Formula  System  Functional  Result
gaseous LaH2(OH)⁺  doublet, rearranged, cation of: dihydrido(hydroxo)lanthanum  ωB97X-D3(BJ)  net Hirshfeld charge on the La atom 1.14 e; Hirshfeld ρs(La) 0.91
gaseous La(NH2)2⁺  singlet, cation of: diamidolanthanum  ωB97X-D3(BJ)  net Hirshfeld charge on the La atom 1.37 e; net Hirshfeld charge per NH₂ group -0.18 e
gaseous LaCl3(C2H4)⁻  doublet, anion of: trichloro(ethylene)lanthanum  ωB97X-D3(BJ)  net Hirshfeld charge on the La atom 0.58 e; minimum Hirshfeld charge on a single Cl atom -0.43 e; max. Hirshfeld charge on one Cl atom -0.41 e; total Hirshfeld charge of the C2H4 fragment -0.32 e; Hirshfeld ρs(La) 0.25; lowest Hirshfeld spin population among the chlorine atoms 0.00
gaseous LaCl2(NMe2)⁺  doublet, cation of: dichloro(dimethylamido)lanthanum  ωB97X-D3(BJ)  net Hirshfeld charge on the La atom 1.12 e; Hirshfeld atomic charge of each Cl -0.24 e; Hirshfeld (stockholder) charge on the dimethylamido moiety 0.36 e; Hirshfeld ρs(La) 0.03; Hirshfeld spin density on each chlorine atom 0.00; Hirshfeld spin population on the dimethylamido ligand 0.96